{"compound": "α-cristobalite SiO2(101) slab bearing 4.9 single silanols (≡Si-OH) per square nanometer of surface", "system": "band of the Hf-O stretch of OH bonded to Hf and Ta (mixed with the Ta-O stretch of OH bonded to Hf and Ta; one mode per cell) at the reacting site after the step Ta-O-H* + HfCl4 → Ta-O-HfCl3* + HCl (earlier: TaCl5 binds at O-H and loses Cl as HCl, then H2O replaces the grafted group's Cl with OH, releasing HCl (four times)), 1.6 nm² cell", "method": "rev-vdW-DF2", "remark": "the product may have lower forms", "mean length of the bonds involved in the stretch [Å]": 2.156}